Simulation summary

Calculations on an O atom (bonded to 1 In and 2 Ga; 2.78 Å from the defect) at an O vacancy holding two H (charge 0; as two H on metals; the missing O was bonded to 3 In and 1 Ga; nearest metals Ga at 1.9 Å, In at 2.3 Å, In at 2.4 Å, In at 2.8 Å and In at 3.6 Å) in InGaZnO4 (amorphous, low density, 5.53 g/cm³) with LAK on r2SCAN geometries (remark: such values missed their lab check; a learned potential made the glass; includes a lasting rearrangement of the glass) yield a quadrupole coupling C_Q of ¹⁷O of 5.18 MHz.